DFT results

rev-vdW-DF2 run on the reaction iPr-amd* → CH3CH(CH3)NC(CH2)NCH(CH3)CH3* + H* on Co/Si-terminated CoSi2(110), iPr-amd: N,N'-diisopropylacetamidinate finished: C-H separation at the saddle point for the dissociating bond = 1.58 Å, TS imaginary mode frequency with a frozen slab (absolute value) = 800 cm⁻¹, transition-state net Bader charge of the adsorbate = -1.79 e, ZPE difference between transition state and initial state = -0.24 eV
rev-vdW-DF2 run on reaction Ir(acac)3* → Ir(CH3C(O)CC(CH3)O)(acac)2* + H* on Ir(111) precovered with 3.7 CH3 per nm², 1.61 nm² cell, acac: acetylacetonate finished: C-H separation at the saddle point for the dissociating bond = 1.55 Å, TS imaginary mode frequency with a frozen slab (absolute value) = 759 cm⁻¹, transition-state net Bader charge of the adsorbate = -0.57 e, ZPE difference between transition state and initial state = -0.15 eV
rev-vdW-DF2 run on the reaction Rh(acac)(cod)* → Rh(cyclo[CH2CH2CHCHCH2CHCHCH])(acac)* + H* on Rh(111) precovered with 7.6 O per nm², 1.57 nm² cell, acac: acetylacetonate, cod: 1,5-cyclooctadiene (remark: the layer has a lower arrangement that the search missed; the layer rearranges into a higher form than its reference, and a lower one may exist; the search may have missed a lower arrangement of the layer) finished: C-H separation at the saddle point for the dissociating bond = 1.59 Å, TS imaginary mode frequency with a frozen slab (absolute value) = 248 cm⁻¹, transition-state net Bader charge of the adsorbate = 0.48 e, ZPE difference between transition state and initial state = -0.20 eV
rev-vdW-DF2 run on reaction Mo(C6H6)2* → Mo(cyclo[CCHCHCHCHCH])(C6H6)* + H* on Si-terminated tetragonal MoSi2(112) precovered with 1.2 C6H6 per nm², 1.65 nm² cell finished: C-H separation at the saddle point for the dissociating bond = 1.21 Å, TS imaginary mode frequency with a frozen slab (absolute value) = 24 cm⁻¹, transition-state net Bader charge of the adsorbate = 0.03 e, ZPE difference between transition state and initial state = -0.09 eV
rev-vdW-DF2 run on the reaction Ru(EtCp)2* → Ru(cyclo[C(CHCH3)CHCHCHCH])(EtCp)* + H* on Al-terminated RuAl(100) precovered with 13.6 H per nm², 1.61 nm² cell finished: C-H separation at the saddle point for the dissociating bond = 1.56 Å, TS imaginary mode frequency with a frozen slab (absolute value) = 1310 cm⁻¹, transition-state net Bader charge of the adsorbate = -0.59 e, ZPE difference between transition state and initial state = -0.16 eV
rev-vdW-DF2 run on elementary step CH3CH2I(ad) → CH3CHI(ad) + H(ad) on acac-modified Mo(110) (ligand density 2.3 nm⁻²), 1.75 nm² cell, acac: acetylacetonate (remark: the layer has a lower arrangement that the search missed) finished: C-H separation at the saddle point for the dissociating bond = 1.52 Å, TS imaginary mode frequency with a frozen slab (absolute value) = 1221 cm⁻¹, transition-state net Bader charge of the adsorbate = -0.39 e, ZPE difference between transition state and initial state = -0.16 eV
rev-vdW-DF2 run on reaction cyclo[C(CH2)CCHCHCH]* → cyclo[C(CH)CCHCHCH]* + H* on Si-terminated PtSi(011) (axes b < a < c) precovered with 15.8 Si per nm², 1.58 nm² cell (remark: the surface itself rearranges; the layer rearranges into a higher form than its reference, and a lower one may exist; the search may have missed a lower arrangement of the layer) finished: C-H separation at the saddle point for the dissociating bond = 1.98 Å, TS imaginary mode frequency with a frozen slab (absolute value) = 465 cm⁻¹, transition-state net Bader charge of the adsorbate = -2.57 e, ZPE difference between transition state and initial state = -0.17 eV
rev-vdW-DF2 run on reaction Ru(cymene)(tmm)* → Ru(cyclo[C(CH(CH3)2)CHCHC(CH2)CHCH])(tmm)* + H* on Ru(0001) precovered with 1.9 tmm per nm², 1.59 nm² cell, cymene: p-cymene, tmm: trimethylenemethane (remark: the barrier may be too high, as the path starts above the reactants' lowest state) finished: C-H separation at the saddle point for the dissociating bond = 1.44 Å, TS imaginary mode frequency with a frozen slab (absolute value) = 868 cm⁻¹, transition-state net Bader charge of the adsorbate = -0.26 e, ZPE difference between transition state and initial state = -0.22 eV
rev-vdW-DF2 run on reaction Ni(tmeda)Cl2* → Ni(CH3N(CH2)CH2CH2N(CH3)CH3)Cl2* + H* on Al-terminated Ni2Al3(10-11), tmeda: tetramethylethylenediamine (remark: it probably has a faster way to split) finished: C-H separation at the saddle point for the dissociating bond = 1.52 Å, TS imaginary mode frequency with a frozen slab (absolute value) = 1263 cm⁻¹, transition-state net Bader charge of the adsorbate = -3.60 e, ZPE difference between transition state and initial state = -0.21 eV
rev-vdW-DF2 run on CH3C(CH2)O* + O* -> CH3C(CH)O* + OH* on W (110) finished: C-H separation at the saddle point for the dissociating bond = 1.53 Å, d_TS(H-O), forming bond = 1.19 Å, TS imaginary mode frequency with a frozen slab (absolute value) = 1258 cm⁻¹, transition-state net Bader charge of the adsorbate = -1.98 e, ZPE difference between transition state and initial state = -0.11 eV
rev-vdW-DF2 run on reaction Ti(Cp)* → Ti(cyclo[CCHCHCHCH])* + H* on Si/Ti-terminated Ti5Si3(0001) finished: C-H separation at the saddle point for the dissociating bond = 1.52 Å, TS imaginary mode frequency with a frozen slab (absolute value) = 1203 cm⁻¹, ZPE difference between transition state and initial state = -0.18 eV
rev-vdW-DF2 run on CH3* → CH2* + H* on CoAl(110), Al/Co termination, 7.7 CH3 per nm² precoverage, 0.91 nm² cell finished: C-H separation at the saddle point for the dissociating bond = 1.68 Å, TS imaginary mode frequency with a frozen slab (absolute value) = 787 cm⁻¹, transition-state net Bader charge of the adsorbate = -0.95 e, ZPE difference between transition state and initial state = -0.14 eV